According to r2SCAN+rVV10, a surface Al atom (bonded to 8 Al, and to 2 O of the adsorbate; 0.2 Å above the adsorbate-free surface's top heavy atom) beside reacted dicobalt hexacarbonyl tert-butylacetylene (rearranged) on bare Al(111) (coverage 0.91 per nm²) (remark: other products may be lower) has a smallest bonded Al–Al distance of 2.77 Å, a longest Al–Al bond of 3.00 Å, a d_min(Al_surf–O_ads) of 1.93 Å and a longest surface–adsorbate Al–O bond of 1.97 Å.